DFT results

1. orthorhombic BaPtPdAl2 [Cmme]: MACE-MPA-0 (machine-learned potential) mean atomic volume 21.6 Å³ per atom